Calculated properties

| Compound | Space group | Case | Functional | Remark | Result |
|---|---|---|---|---|---|
| Ba3SrIrO6 | R-3c, rhombohedral | (10-11) surface plane, outermost layer Ba, subsurface O, from the bulk band edges | r²SCAN | - | ionization potential (IP) 2.9 eV |
| Ba2Cu2Cd2S5 | C2/m | Cd on Ba's site, in the growth that favours it most | r2SCAN with HSE06 band edges | - | energy of defect formation with the Fermi level at the gap centre 1.17 eV |
| Gd2Si2O7 | P21/c | (001) surface, ending in O over O and GdO2 | r²SCAN | - | surface energy γ 0.8 J m⁻² |
| Rb2Pd3Se4 | Fddd | interstitial Se, in the growth that favours it most | r2SCAN+rVV10 with HSE06 band edges | further charges may be stable | E_f(q = 0, E_F = E_VBM) 1.39 eV; E_f(q = -1, E_F = E_VBM) 3.07 eV; E_f(q = -2, E_F = E_VBM) 5.14 eV |
| ordered CaI0.5Br1.5 | P-3m1, trigonal | - | r2SCAN+rVV10 | - | monolayer thickness between outermost atomic centers 3.80 angstrom; monolayer strain on release from the crystal 0.0 %; interlayer d-spacing of the bulk 6.56 angstrom; d_min (interlayer, atom to atom) 4.00 angstrom |
| vanadium pentoxide | Pnma, orthorhombic | F substituting for O, 4c site (0.29, 0.25, 0.88), in equilibrium with the host's decomposition products | r2SCAN+rVV10 with HSE06 band edges | - | E_f(q = +1, E_F = E_VBM) -2.03 eV; E_f(q = 0, E_F = E_VBM) 0.55 eV |
| cubic SrMn7O12 | - | - | r²SCAN | - | spontaneous magnetization 1.56 T; spin polarisation at the Fermi level 100 % |
| Ba5LaS6 | C2/m | (010) surface, ending in 2 Ba over 2 S | r2SCAN+rVV10 | - | direction-averaged surface stress (tensile positive) 0.5 N/m |
| potassium lanthanum hexacyanoferrate(II) | P-31c, trigonal | (10-10) surface plane, outermost layer 2 N, subsurface KLaN2 | r²SCAN | - | height of occupied surface states above the valence-band maximum (VBM) 0.15 eV; depth of empty surface states below the conduction band minimum 0.90 eV; direction-averaged surface stress (tensile positive) 0.2 N/m |
| BaPdAuIn2 | P4/nmm, tetragonal | (001) surface plane, outermost layer Ba, subsurface In | r²SCAN | - | electron work function 1.8 eV |
| K2Mn(SO4)2·2H2O | P-1, triclinic | (100) surface plane, outermost layer O, subsurface O, O and H, from the bulk band edges | HSE | - | ionization potential (IP) 6.7 eV |
| diamond-cubic germanium | Fd-3m, cubic | substitutional Si dopant paired with a substitutional B dopant | r²SCAN | - | lowest calculated energy vs. the NN pair (charge -1, separation 4.01 Å) 0.05 eV; lowest calculated energy vs. the NN pair (charge -1, separation 4.71 Å) 0.02 eV; lowest calculated energy vs. the NN pair (charge -1, separation 5.68 Å) 0.03 eV |
| Sr4InN | Cmcm, orthorhombic | - | r2SCAN+rVV10 | - | monolayer thickness between outermost atomic centers 7.14 angstrom; interlayer d-spacing of the bulk 9.81 angstrom; d_min (interlayer, atom to atom) 3.86 angstrom |
| dicalcium aluminate | Ima2, orthorhombic | neutral O vacancy, Wyckoff position 8c at (0.14, 0.06, 0.48), O-rich limit | r²SCAN | - | formation enthalpy 6.3 eV |
| α-calcium fluoride | - | Ca vacancy | HSE | - | ε(2-/-) − E_v 1.89 eV; E_c − ε(2-/-) 7.56 eV |
| mazorite (barium phosphate) | - | (0001) surface plane, outermost layer Ba, subsurface 3 O | r²SCAN | - | outward shift δz of outer Ba atoms with respect to mid-slab -0.14 angstrom |